First-principles data

the reaction cyclo[C(CHCH)CCCHCH]* + O* → cyclo[C(CHC)CCCHCH]* + OH* on Ru(10-15) | harmonic transition-state theory on r²SCAN+rVV10//rev-vdW-DF2 (remark: the same calculation in rev-vdW-DF2 missed its lab check on barriers) | log10(kf/s⁻¹) at 200 °C, per site at unit coverages -2.2 | log10(kf/s⁻¹) at 300 °C, per site at unit coverages 0.5 | log10(kf/s⁻¹) at 400 °C, per site at unit coverages 2.4 | log10 of the reverse rate constant in s⁻¹ at 300 °C, per site at unit coverages 1.9
decomposition of adsorbed Mo(C6H6)(CO) to adsorbed Mo(CO) and adsorbed C6H6 on the Mo(110) surface | harmonic transition-state theory on r²SCAN+rVV10//rev-vdW-DF2 (remark: the same calculation in rev-vdW-DF2 missed its lab check on barriers; close to its periodic image, so may depend on the cell's size) | log10 of the forward rate constant in s⁻¹ at 200 °C 4.0 | log10 of the forward rate constant in s⁻¹ at 300 °C 5.6 | log10 of the forward rate constant in s⁻¹ at 400 °C 6.8 | log10 of the reverse rate constant in s⁻¹ at 300 °C, per site at unit coverages 9.6